First-principles data

[r2SCAN on HSE06 geometries] monoclinic hafnium oxide (space group P21/c), Bi_{Hf}, charge 0, spin 1/2, about C1 symmetry, nucleus: Hf with 7 O at 2.03 to 2.24 Å, 3.93 Å from the atom with the most spin (remark: this charge is never the stable one): net spin on the atom (in its Voronoi cell) = 0.006 electrons
[DD-r2SCAN] CuAu-I ordered In0.5Ga0.5As, Cr_{Ga}, ordered phase of the alloy, minimum-energy defect configuration at each q (remark: not checked against measurements): relaxation volume (charge 0) = 0.3 Å³, slope of the formation energy with tensile biaxial strain in the (001) plane (charge 0) = -48 meV/%, slope of the formation energy with tensile strain under uniaxial stress along [100] of the tetragonal cell (charge 0, minimum over orientations) = -56 meV/%, slope of the formation energy with tensile strain under uniaxial stress along [100] of the tetragonal cell (charge 0, maximum over orientations) = 9 meV/%
[PBEsol] β-phase Si3N4 (0001) surface with areal densities of 6.0 NH2/nm² and 6.0 NH/nm², band of the rock of CH3 bonded to N (the 2nd highest in wavenumber of 3 such; 2 modes per cell) at the reacting site before the step N-Hf(NH2)(NMe2)2* + NH3 → N-Hf(NH2)2(NMe2)* + HNMe2 (earlier: Hf(NMe2)4 binds at N-H and loses NMe2 as HNMe2, then NH3 replaces the grafted group's NMe2 with NH2, releasing HNMe2), computational cell 1.5 nm² in area (remark: such values missed their lab check in r2SCAN+rVV10): harmonic wavenumber (intensity-weighted mean) = 1101 cm-1
[PBEsol ΔSCF on r2SCAN+rVV10 geometries] bare Si(111), with adatoms and rest atoms (2×2), surface Si atom (bonded to 3 Si, and to C of the adsorbate; 1.1 Å below the adsorbate-free surface's top heavy atom) beside reacted AlMe3 (split into C2H6Al (on Si) and CH3 (on Si)), coverage 0.65 per nm² (remark: its lab check passed, but had no case like this; the real surface's full reconstruction is left out; other products may be lower): core-level Si 2p3/2 binding energy (from the vacuum level of the adsorbate-free surface, calibrated to one measured line) = 104.27 eV, core-level Si 2p3/2 binding-energy shift (relative to the substrate's own line) = 0.05 eV
[PW6B95-D3(BJ)//ωB97X-D3(BJ)] addition reaction WOF4 + Si2H6 → W(SiH3O)(SiH3)F4 in the gas phase (remark: not checked against measurements): reaction enthalpy at 298 K = 2.4 kJ/mol
[RPBE//rev-vdW-DF2] reaction 2 Ni(EtCp)2(g) + 3 [Al(CH3)2Cl]2(g) + 5/2 H2(g) → Ni2Al3(s) + 3 Al(CH3)Cl2(g) + 4 cyclo[C(CHCH3)CHCHCHCH](g) + 9 CH4(g) (remark: this method missed its lab check, putting depositions too far uphill): electronic reaction energy = -3.83 eV, reaction free energy with each gas at 1 bar (200 °C) = -9.26 eV, reaction free energy with each gas at 1 bar (300 °C) = -10.37 eV, reaction free energy with each gas at 1 bar (400 °C) = -11.46 eV
[ωB97M-V//ωB97X-D3(BJ)] gaseous InH3(AsH3), name: (arsine)trihydridoindium: As 4p share of the extra electron's orbital in the rearranged anion = 61 %, H 1s share of the extra electron's orbital in the rearranged anion = 18 %, In 5p share of the extra electron's orbital in the rearranged anion = 15 %, root-mean-square radius of the extra electron's orbital in the rearranged anion = 2.4 Å
[r2SCAN on HSE06 geometries] β-Ga2O3 (space group C2/m), C on O's site next to Fe on Ga's site, charge +1, spin 2, on the Ga site with 6 O at a mean 2.00 Å and the O site with 3 Ga at a mean 1.87 Å, about Cs symmetry, nucleus: O with 3 Ga at 1.87 to 2.09 Å and 1 Fe at 2.01 Å, 2.01 Å from the atom with the most spin (remark: may be spin-contaminated; in a test radical the isotropic part was over 25% off the all-electron value): isotropic ¹⁷O hyperfine coupling a = -12.8 MHz, axial ¹⁷O hyperfine coupling b (A∥ = a + 2b) = -3.63 MHz
[HSE06] anatase titanium dioxide, Ni_{i}, in the lowest-lying minimum on its diffusion path (remark: a rival form or path lies close; not checked against measurements): relaxation volume (charge +2, Fermi level at the valence band top) = 7.0 Å³, relaxation volume (charge +2, Fermi level at the conduction band bottom) = 6.5 Å³
[DD-PBE0 on HSE06 geometries] InGaZnO4 (IGZO) (space group P2/m), N_{O}–N_{O} center, Ga and Zn ordered in rows, charge +1, spin 1/2, on the O site with 2 Ga and 2 Zn at a mean 1.99 Å and the O site with 2 Ga and 2 Zn at a mean 1.99 Å, about C2h symmetry, nucleus: Ga with 3 O at 1.80 to 1.87 Å and 1 N at 1.85 Å, 1.85 Å from the atom with the most spin, mean of 2 alike (remark: the isotropic part lacks core polarization): isotropic ⁶⁹Ga hyperfine coupling a = -57.9 MHz, axial ⁶⁹Ga hyperfine coupling b (A∥ = a + 2b) = 2.02 MHz
[HSE06 ΔSCF on r2SCAN+rVV10 geometries] fluorinated bixbyite In2O3(111), with 3.4 bridging F per nm², surface In atom (bonded to 5 O, and to O of the adsorbate; 1.6 Å below the adsorbate-free surface's top heavy atom) beside reacted acetylacetone (enol) (split into C5H7O2 (on In) and H (on O)), coverage 0.56 per nm² (remark: its lab check passed, but had no case like this; its calibration, in a metal, may not carry over; other products may be lower): core-level In 3d5/2 binding energy (from the vacuum level of the adsorbate-free surface, calibrated to one measured line) = 450.02 eV
[transition-state theory with Eckart tunneling on ωB97M-V//ωB97X-D3(BJ)] gas-phase abstraction Ru(C2H5)Cp(CO)2 + O → Ru(C2H4)Cp(CO)2 + OH (remark: not checked against measurements): log10 of the reaction probability per collision (100 °C, high-pressure limit) = -3.8, log10 of the reaction probability per collision (200 °C, high-pressure limit) = -3.7, log10 of the reaction probability per collision (300 °C, high-pressure limit) = -3.6, log10 of the reaction probability per collision (400 °C, high-pressure limit) = -3.5
[PW6B95-D3(BJ)//ωB97X-D3(BJ)] prereaction complex for the insertion WOF4(g) + SiHCl(g) → WO(SiHClF)F3(g), spin singlet (remark: not checked against measurements): enthalpy at 298 K relative to the separated reactants = -69.1 kJ/mol
[LAK ΔSCF on r2SCAN geometries] a-InGaZnO (In:Ga:Zn = 1:1:4), Zn atom (with a share of the trapped electrons; neighbours O at 1.97, 2.09 and 2.11 Å; nearest metal Zn at 2.42 Å; 1.53 Å from the defect) at an O vacancy with one H 4.2 Å away (charge -1; as H on metal; the missing O was bonded to 4 Zn; the metals nearest to the vacant site are Zn at 1.5 Å, Zn at 1.7 Å, In at 2.1 Å, Zn at 2.7 Å and Zn at 3.3 Å) (remark: not checked against measurements; a learned potential made the glass; it may ionize in a larger cell; metals trap two of the electrons, and in HSE06 such forms are almost never as stable as charge +1; without the cell's charged background, about 0.2 eV higher per unit of positive charge): core-level Zn 2p binding-energy shift (relative to its element's mean in the defect-free film) = -0.34 eV
[r2SCAN+rVV10] wz-AlN:Ga,Y with 12.5% Ga and 12.5% Y as percentages of all cation sites, zero stress, one Al36Ga6Y6N48 SQS supercell, best unconstrained minimum-energy path found for switching 48 f.u. (remark: not checked against measurements): switching barrier = 70.4 meV per formula unit
[PBEsol] adsorbed W monomer on C-modified Pt(111) (¼ ML C) (remark: not checked against measurements; the added element's arrangement is assumed): hopping diffusion barrier in the easiest direction = 1.594 eV
[r2SCAN on r2SCAN+rVV10 geometries] bare TiN(100) surface, adsorbed product of the step Zr(NEtMe)4 → Zr(NEtMe)3* + NEtMe*, adsorption density 0.86 nm⁻² (remark: the product may have lower forms): work function with the adsorbate = 2.18 eV
[HSE06 ΔSCF on r2SCAN+rVV10 geometries] a-Ta2O5 (4.7 OH/nm²), C atom (bonded to 3 H and C) of intact adsorbed EtSH, adsorption density 0.79 nm⁻² (remark: not checked against measurements; one small patch, and a learned potential made the glass; the surface is metastable, as it has a lower form): core-level C 1s binding-energy shift (relative to C bonded to 3 H and C in gaseous EtSH) = -1.26 eV
[r2SCAN+rVV10] adsorbed Zn cluster of size n = 4 on Mo(110), best structure from the search, no reaction with the substrate (remark: this method missed its lab check): binding energy per atom against isolated adatoms (positive if bound) = 0.20 eV, energy to detach one atom as an isolated adatom = 0.30 eV, energy per atom relative to the bulk metal = -0.43 eV, binding energy per atom against free atoms (positive if bound) = 2.11 eV, energy to split into adsorbed clusters of 2 and 2 atoms = 0.37 eV
[transition-state theory on ωB97M-V//r2SCAN+rVV10 with a CCSD(T) cluster correction] amorphous SiO2 surface with an F coverage of 4.1 nm⁻², etch step (*O)2SiF2 + Cl2(g) → (*O)SiClF2 + *OCl (Cl2 breaking the Si-O back bond; once the site has reacted with 1 HF), initial Si site coordination: 2 F at 1.56/1.57 Å + 2 O at 1.60/1.60 Å, A_cell = 1.45 nm² (remark: r2SCAN+rVV10 missed its lab check on barriers; a lower path may exist; one patch of a glass that a learned potential made; one site of one small amorphous model; the surface is metastable, as it has a lower form): log10 of the rate of crossing the barrier in s⁻¹ (from the gas at 1 Torr, per free site, 25 °C) = -58.2, log10 of the rate of crossing the barrier in s⁻¹ (from the gas at 1 Torr, per free site, 250 °C) = -32.7, log10 of the rate of crossing the barrier in s⁻¹ (from the gas at 1 Torr, per free site, 600 °C) = -19.0, log10 of the rate constant of crossing the barrier in s⁻¹ (from the adsorbed state, 25 °C) = -52.5, log10 of the rate constant of crossing the barrier in s⁻¹ (from the adsorbed state, 250 °C) = -25.3, log10 of the rate constant of crossing the barrier in s⁻¹ (from the adsorbed state, 600 °C) = -10.8
[harmonic transition-state theory on r2SCAN+rVV10//rev-vdW-DF2] loss of CH3 from adsorbed Al(CH3)2Cl, giving Al(CH3)Cl* and CH3*, on Al-terminated Al3Ti(110) already carrying 3.6 N(CH3)2 per nm², slab area 1.4 × 10⁻¹⁴ cm² per cell (remark: the same calculation in rev-vdW-DF2 missed its lab check on clean surfaces' barriers; an adsorbed state may be short-lived; the layer rearranges into a higher form than its reference, and a lower one may exist; no saddle, as the path falls straight to the products; may be too fast, as any rise to the separated fragments isn't counted): log10 of the forward rate constant in s⁻¹ (200 °C) = 9.3, log10 of the forward rate constant in s⁻¹ (300 °C) = 9.4, log10 of the forward rate constant in s⁻¹ (400 °C) = 9.6
[HSE06 on r2SCAN+rVV10 geometries] wurtzite GaN with Mg on 37.5% of the cation sites and W on 12.5% of the cation sites, stress-free, one quasi-random Ga24Mg18W6N48 cell, uniform polarization reversal through the layered hexagonal structure (remark: an electronic state is unsure): computed band gap (at the transition state) = 0.76 eV
[r2SCAN ΔSCF on r2SCAN+rVV10 geometries] bare Si0.5Ge0.5(100), with buckled dimers (p(2×2)), Si atom (bonded to 3 H and N; one of 3 alike) of intact adsorbed trisilylamine, coverage 0.82 per nm² (remark: not checked against measurements; one random arrangement of the alloy; at best metastable, as a reacted form is lower): core-level Si 2p3/2 binding-energy shift (relative to Si bonded to 3 H and N in gaseous SiH3(NSi2H6)) = -0.51 eV, initial-state part of the Si 2p3/2 shift (relative to Si bonded to 3 H and N in gaseous SiH3(NSi2H6)) = 1.46 eV, final-state (screening) part of the Si 2p3/2 shift (relative to Si bonded to 3 H and N in gaseous SiH3(NSi2H6)) = -1.97 eV
[G0W0@ωB97X-D3(BJ)//ωB97X-D3(BJ)] gaseous VCl3(NCO), name: trichloro(isocyanato)vanadium (remark: not checked against measurements): binding energy of occupied level 13 (counted from the highest, with levels of like energy grouped) = 13.9 eV, binding energy of occupied level 14 (counted from the highest, with levels of like energy grouped) = 14.0 eV, binding energy of occupied level 15 (counted from the highest, with levels of like energy grouped) = 16.6 eV, binding energy of occupied level 16 (counted from the highest, with levels of like energy grouped) = 17.2 eV, binding energy of occupied level 17 (counted from the highest, with levels of like energy grouped) = 18.4 eV, binding energy of occupied level 18 (counted from the highest, with levels of like energy grouped) = 25.3 eV